Hf₅Al₃N(10-11) grown on YH₂(111) was studied in r2SCAN+rVV10, where its work of separation W_sep equals 1.77 J/m^2, its shortest distance across the interface equals 2.01 Å and its junction contact potential equals 0.56 eV.